First-principles data

Task: estimate the MS1 result for Mn on the Ni site (MnNi) in RhPt9Ni2 (space group P4/mmm, tetragonal) (1 of 8 replaced).
Answer: density of states within about 0.4 eV of the Fermi energy 1.138 states/eV per atom, electron spin polarization in an energy window around E_F -13.74 %, net magnetic moment of the simulation cell (spin only) 20.68 μ_B and largest single-site spin moment (m_max) 3.981 μ_B

Q: What does LDA give for Ba2RhIr3Sn4 (space group P-4m2)?
A: The density of states within about 0.4 eV of the Fermi energy is 0.651 states/eV per atom.

Task: estimate the HSE06 result for the (110) facet of CoNiSi (space group Pnma, orthorhombic) (t_film = 8.8 Å).
Answer: workfunction 4.60 eV

Task: estimate the PBEsol result for Pb on the In site (PbIn) (site 2 of 3) in In3Ga4AlN8 (space group R3m, rhombohedral) (1 of 9 replaced).
Answer: calculated HOMO-LUMO gap 0.000 eV

Task: estimate the PBEsol result for Ca6AgGa5 (space group Cmmm).
Answer: calculated energy band gap 0.00 eV

Q: What does HLE17 give for the (110) surface of ZrTaIr2 (space group P4/mmm) (4.2 Å film)?
A: The workfunction is 4.42 eV.

Q: What does optPBE-vdW give for Ru on the Rh site (RuRh) in Rh2Cu2Zn3 (space group R-3m, rhombohedral) (doped with 25% ruthenium)?
A: The density of states within about 0.4 eV of the Fermi energy is 0.603 states/eV per atom.

Q: What does HSE06 give for ZrTi4Co (space group P4/mmm, tetragonal) (remark: doubtful: it includes the strain energy of another functional's geometry)?
A: The formation energy is -0.11 eV/atom.